CsRbFe2Te4 (Cm), transition: Néel by PBE+U linear response => θ$_{CW}$ (linear response) -1232 K
Sr$_4$Ca$_5$Al$_8$ (P$\bar{6}$m2) by r²SCAN => average volume per atom 28.9 Å³ per atom
Rh$_5$Cu$_2$Ga$_3$ (R$\bar{3}$m) by r²SCAN => volumetric mass density 10.74 g/cc, atomisation energy per atom 4.85 eV atom⁻¹, density of states at the Fermi level 0.533 per eV per atom
Mn$_4$CdZn$_2$Al (I4/mmm) by r²SCAN => average volume per atom 15.3 Å³ per atom
perovskite EuNiO$_3$ (Pnma) by GGA-PBE => formation energy from the elements -1.85 eV atom⁻¹
CaMn$_4$O$_5$ (R$\bar{3}$m) by r²SCAN with spin-orbit coupling in second variation => μ$_{orb}$ of the most magnetic atom (r2SCAN) 0.000 μ_B
LiAuF$_6$ (R$\bar{3}$) by r²SCAN => shear modulus G 18 GPa, Young's modulus 44 GPa
NiF$_3$ (R$\bar{3}$) by r²SCAN => bulk modulus 59 GPa
CsRbAu$_2$O$_2$ (Fmm2) by r²SCAN => average volume per atom 25.6 Å³ per atom
MgPd (P4/mmm) by r²SCAN => bulk modulus 105 GPa
Sc$_5$Fe$_2$Sb (I4/mcm) by GGA-PBE => formation energy from the elements -0.36 eV atom⁻¹
Mn$_3$TeS$_2$ (Cmcm) by r²SCAN => maximum altermagnetic spin splitting 0.94 eV, average altermagnetic (AM) splitting of opposite-spin bands 0.222 eV, energy of the lowest non-altermagnetic order relative to the lowest altermagnetic order 25.8 meV per magnetic atom